Simulation summary

With RPBE//r2SCAN+rVV10, we obtain for the reaction O(surface) + F2(g) → 2 F(surface) + 1/2 O2(g) on (111) surface of cubic bixbyite In2O3, initially clean, after substitution of 2 F for each of 6.8 O atoms per nm² (1.78 nm^2 surface supercell) (remark: not checked against measurements; a rebuilt layer, which a real surface needn't reach) a mean reaction energy between zero coverage and this coverage of -4.06 eV. With rev-vdW-DF2 on r2SCAN+rVV10 geometries, we obtain for single Rh atom on a pristine graphene monolayer without a substrate (remark: the same calculation in r2SCAN+rVV10 missed its lab check) an adsorption energy at the most stable site, relative to the isolated atom (positive = bound) of 1.77 eV and a relative energy of the permeation transition state (reference: isolated atom) of 6.37 eV.